First-principles data

crystal; system; functional; lowest Wiberg bond order from Al to the ligand's carboxyl O; highest Wiberg bond order from Al to the ligand's carboxyl O; lowest Wiberg bond order from Al to water; highest Wiberg bond order from Al to water
[Al(C2HO4)(H2O)4]²⁺ dissolved in water; "octahedral, singlet, ligand bound by 2 carboxyl O, protonated at carboxyl O; ligand, in any protonation state: oxalate"; ωB97M-V/SMD//B3LYP-D4 with no outer waters; 0.33; 0.41; 0.37; 0.38